Calculated properties

- NbWRu₆Si₄ in I4/mmm, at 6 GPa: DFT-PBEsol volume 12.9 Å³/atom
- Na₃Eu₂BiS₆ in C2/m: DFT-PBEsol volume 23.2 Å³/atom
- Ca₂CuAuO₄ in P4/mmm: MACE-MPA-0 (machine-learned potential) volume 14.4 Å³/atom
- Zr2NbMo3 in R-3m: DFT-PBEsol volume 18.2 Å³/atom
- Y2Rh3Ge in R-3m: DFT-r2SCAN volume 17.6 Å³/atom
- ordered TlO₃Br₀.₅Cl₀.₅ in R3m: MACE-MPA-0 (machine-learned potential) (remark: doubtful: it relaxed to a cell whose proportions differ from the given one's by over 8%) volume 20.0 Å³/atom
- CdHg₂Te₃ in Cmc2₁: Stillinger-Weber (force field) volume 33.8 Å³/atom
- La2AgCu in Fm-3m: DFT-HSE06 volume 26.9 Å³/atom
- Ta5WN6 in P-6: N12 volume 11.0 Å³/atom
- V₂WSi₆ in C222: DFT-HSE06 volume 12.7 Å³/atom
- Ca₂ZnSSe₂ in Cmc2₁: DFT-PBEsol volume 26.9 Å³/atom
- ordered Mg₀.₂Cd₀.₂Zn₀.₆Te in Imm2: DFT (LDA) volume 29.3 Å³/atom
- RhSbSe in P2₁3: TM volume 19.6 Å³/atom
- TlIO₃ in R3m: DFT-PBEsol volume 17.7 Å³/atom
- Ag2HgSnS2Te2 in Fmm2: PET-OMAD-S (machine-learned potential) volume 28.2 Å³/atom
- GeCdSn₂SbAs₃ in Cm: DFT-PBEsol volume 28.9 Å³/atom